Computed values

Ag interstitial in a-TiO2, charge +1, mean over cells' lowest sites
functional: r²SCAN
remark: this method missed its lab check; a learned potential made the glass
distance from Ag to its nearest neighbor: 2.24 angstrom